Within r2SCAN, Hf at the Σ5 (001) twist grain boundary in fcc Cu (substituting on the most open Cu site, one solute atom per 0.64 nm²) (remark: this method missed its lab check; may depend strongly on the coverage) is found to have a segregation energy from a substitutional site in bulk Cu (negative if bound) of -0.73 eV.